Computed values

NaNbSi2O7·3H2O (space group P1)
functional: r2SCAN
total magnetic moment per atom: 0.00 μ_B/atom

YScCCl2 (space group P3m1)
functional: HSE06+D3
total magnetic moment per atom: 0.00 μ_B/atom

SrBeSi (space group Immm)
functional: r2SCAN+rVV10
remark: the magnetic order is undecided
total magnetic moment per atom: 0.05 μ_B/atom

NaSbBr4 (space group Pnna)
functional: r2SCAN+rVV10
total magnetic moment per atom: 0.00 μ_B/atom

Li2GeN2 (space group I-42d)
functional: r2SCAN
total magnetic moment per atom: 0.00 μ_B/atom

Cr2S3 (space group R-3c)
functional: r2SCAN+rVV10
total magnetic moment per atom: 1.20 μ_B/atom

Cs2HgPdI6 (space group I4/mmm)
functional: r2SCAN+rVV10
total magnetic moment per atom: 0.00 μ_B/atom

MgZnSbN3 (space group Cm)
functional: r2SCAN
total magnetic moment per atom: 0.00 μ_B/atom

AgAlS2 (space group R3m)
functional: r2SCAN+rVV10
total magnetic moment per atom: 0.00 μ_B/atom

RbN3 (space group C2/m)
functional: r2SCAN
total magnetic moment per atom: 0.00 μ_B/atom

Pd2GaAl2 (space group P-3m1)
functional: PBEsol
total magnetic moment per atom: 0.00 μ_B/atom

Lu(TeO3)F (space group P2_1/m)
functional: r2SCAN
total magnetic moment per atom: 0.00 μ_B/atom

InThTe (space group P4/nmm)
functional: PBEsol
total magnetic moment per atom: 0.00 μ_B/atom

Bi3Te4I (space group R3m)
functional: HSE06+D3
total magnetic moment per atom: 0.00 μ_B/atom

2H-YCuO2 (space group P63/mmc)
functional: HSE06
total magnetic moment per atom: 0.00 μ_B/atom

Ca3Pd2 (space group R-3)
functional: r2SCAN
total magnetic moment per atom: 0.00 μ_B/atom

Ca(SCN)2 (space group Pnnm)
functional: r2SCAN
total magnetic moment per atom: 0.00 μ_B/atom

HfTaH4 (space group P4/mmm)
functional: r2SCAN
total magnetic moment per atom: 0.00 μ_B/atom

Sb2TeS2 (space group P2_1/c)
functional: r2SCAN+rVV10
total magnetic moment per atom: 0.00 μ_B/atom

InBi (space group Pm-3m)
functional: r2SCAN+rVV10
total magnetic moment per atom: 0.00 μ_B/atom

CoAsS (space group Pmn2_1)
functional: r2SCAN
total magnetic moment per atom: 0.00 μ_B/atom

Rb2PtF6 (space group P-3m1)
functional: r2SCAN
total magnetic moment per atom: 0.00 μ_B/atom

SrLaRh4 (space group F-43m)
functional: r2SCAN
total magnetic moment per atom: 0.00 μ_B/atom

GeIBr (space group Pmmn)
functional: r2SCAN+D4
total magnetic moment per atom: 0.00 μ_B/atom